Compound	Symmetry	System	Method	Remark	Result	observed
Be2SnGeP4	I-4	-	r²SCAN with spin–orbit coupling	-	intrinsic Seebeck coefficient at 600 K with DOS scattering 15 μV/K; intrinsic Seebeck coefficient at 900 K with DOS scattering 5 μV/K	-
ordered WSe₀.₅S₁.₅	P6̄m2	-	r2SCAN meta-GGA	signs depend on the cell's orientation	second harmonic generation (SHG) coefficient d22 4.33 pm/V	-
Sr₂CaUO₆	P2₁/c	-	r2SCAN meta-GGA	-	low-frequency dielectric constant 14	-
Sr₂CuO₂Cl	R3̄m	-	r2SCAN meta-GGA	-	largest component of the Pockels tensor 0.00 pm/V; maximum electro-optic figure of merit n³r 0.00 pm/V; maximum electro-optic figure of merit n³r/ε (ε along the field) 0.00 pm/V	-
AgBC₄N₄	P4̄3m	-	r2SCAN meta-GGA	-	Raman shift Δν̃ of the most intense peak 87 cm⁻¹; area percentage of the strongest Raman peak 31; Raman efficiency dS/dΩ of the most intense line 360 ×10⁻⁹ per cm per sr; sum of the scattering efficiencies of all Raman lines 1200 ×10⁻⁹ per cm per sr; mean optical dielectric constant 2.44	-
laffittite (AgHgAsS₃)	-	hole-type charge carriers	r²SCAN with spin–orbit coupling	-	thermopower S with 1e+18 carriers/cm³ at 300 K 602 μV/K; thermopower S with 1e+19 carriers/cm³ at 300 K 405 μV/K; thermopower S with 1e+20 carriers/cm³ at 300 K 222 μV/K; thermopower S with 1e+21 carriers/cm³ at 300 K 86 μV/K	-
Ag₂SnTe₂Se	Cmc2₁	-	r²SCAN+rVV10	-	formation energy -0.2 eV per atom	-
AlPO₄	P2₁	-	r2SCAN meta-GGA	-	largest component of the Pockels tensor 0.32 pm/V; maximum electro-optic figure of merit n³r 0.98 pm/V; maximum electro-optic figure of merit n³r/ε (ε along the field) 0.26 pm/V	-
SrPS₄	P1̄	-	r²SCAN+rVV10	-	highest phonon frequency ω_max 637 cm⁻¹; maximum ω_LO(Γ) 637 cm⁻¹; average phonon wavenumber 244 cm⁻¹; Debye temperature from the first moment of the phonon density of states 468 K; maximum phonon gap width Δω_max 98 cm⁻¹; zero-point energy correction 45.3 meV per atom	-
SrAl₂O(BO₃)₂	R32	-	r2SCAN meta-GGA	without LO-TO splitting	maximum zone-center phonon frequency (no LO-TO splitting) 1289 cm⁻¹	-
MoO₃	Pna2₁	-	r2SCAN meta-GGA	signs depend on the cell's orientation	electronic term of the EO tensor element r33 1.04 pm/V; electronic term of the EO tensor element r13 -0.13 pm/V; electronic term of the EO tensor element r23 -0.34 pm/V; electronic term of the EO tensor element r42 -0.26 pm/V; electronic term of the EO tensor element r51 -0.09 pm/V	-
Cu₂CdSnSeS₃	Cm	hole-type charge carriers	r²SCAN with spin–orbit coupling	The undoped crystal's own electrons and holes change the coefficient by 10 μV/K or more up to 10¹⁸ per cm³ at 300 K, up to 10¹⁹ at 600 K and up to 10²⁰ at 900 K, and the second set's often at heavier doping and lower temperature too. Those values, of which some even have their sign reversed, hang on the gap, and on giving electrons and holes the same relaxation time. r2SCAN usually makes a gap too narrow. HSE06 gives these bands a gap of 0.97 eV	(PF/τ)_max (300 K) 16 ×10¹⁰ W/(m K² s); (PF/τ)_max (600 K) 43 ×10¹⁰ W/(m K² s); (PF/τ)_max (900 K) 69 ×10¹⁰ W/(m K² s)	-
Ta₃VO₈	Cm	-	r²SCAN+U	has imaginary modes	largest imaginary phonon frequency -183 cm⁻¹	-
Al₂CO	Pna2₁	300 K	r2SCAN meta-GGA	-	a-axis lattice thermal conductivity 27 W m⁻¹ K⁻¹; lattice thermal conductivity along the b axis 34 W m⁻¹ K⁻¹; lattice thermal conductivity along the c axis 35 W m⁻¹ K⁻¹	-
Sc₂C	P3̄m1	-	r2SCAN meta-GGA	-	mean phonon frequency ⟨ω⟩ for Sc atoms 224 cm⁻¹; mean phonon frequency ⟨ω⟩ for C atoms 453 cm⁻¹	-
MgAlBO4	Pnma	-	r2SCAN meta-GGA	-	ν of the strongest IR band 922 cm⁻¹; IR intensity of the most intense mode 857 km/mol; total integrated IR intensity 5291 km/mol; wavenumber of the highest-lying longitudinal polar phonon 1223 cm⁻¹	-
Mn3GaVSe8	R3m	-	r2SCAN meta-GGA	-	mean phonon frequency ⟨ω⟩ for Mn atoms 185 cm⁻¹; mean phonon frequency ⟨ω⟩ for Ga atoms 163 cm⁻¹; mean phonon frequency ⟨ω⟩ for V atoms 167 cm⁻¹; mean phonon frequency ⟨ω⟩ for Se atoms 133 cm⁻¹	-
BaAl₂Si₂O₈	P3̄	-	HSE06 hybrid DFT	-	high-frequency dielectric constant 2.43; refraction index 1.56; Δn 0.006; electronic zero-frequency reflectivity R(0) 0.048; electronic polarisability 14.7 Å³ per formula unit	BaAl2Si2O8 (celsian, C2/c): refractive index 1.59 (at 589 nm, mean over optical directions), size of the birefringence 0.01 (at 589 nm)
Ba2SrSc2O6	I4/mmm	holes	HSE06 with spin–orbit coupling	-	thermopower S with 1e+18 carriers/cm³ at 300 K 559 μV/K; thermopower S with 1e+19 carriers/cm³ at 300 K 360 μV/K; thermopower S with 1e+20 carriers/cm³ at 300 K 164 μV/K; thermopower S with 1e+21 carriers/cm³ at 300 K 49 μV/K	-
BaTa₂F₁₂	P1	-	HSE06 hybrid DFT	-	high-frequency dielectric constant 2.06; refraction index 1.44; Δn 0.017; electronic zero-frequency reflectivity R(0) 0.032; electronic polarisability 15.5 Å³ per formula unit	-
monoclinic AgSbS₂	C2/c	-	r2SCAN meta-GGA	-	wavenumber of the highest-lying longitudinal polar phonon 336 cm⁻¹	-
KCr₃S₅	C2/m	-	r2SCAN meta-GGA	-	root-mean-square displacement of K along one axis at 0 K 0.065 Å; root-mean-square displacement of Cr along one axis at 0 K 0.042 Å; root-mean-square displacement of S along one axis at 0 K 0.048 Å	-
Cu₂SiSe₃	Cmc2₁	n-type conduction	HSE06 with spin–orbit coupling	-	thermopower S with 1e+18 carriers/cm³ at 600 K -576 μV/K; thermopower S with 1e+19 carriers/cm³ at 600 K -383 μV/K; thermopower S with 1e+20 carriers/cm³ at 600 K -212 μV/K; thermopower S with 1e+21 carriers/cm³ at 600 K -77 μV/K	-
Ba3Si2P4	C2/c	at 300 K	r²SCAN+rVV10	-	a-axis lattice thermal conductivity 1.4 W m⁻¹ K⁻¹; lattice thermal conductivity along the b axis 1.1 W m⁻¹ K⁻¹; lattice thermal conductivity along the c axis 1.3 W m⁻¹ K⁻¹	-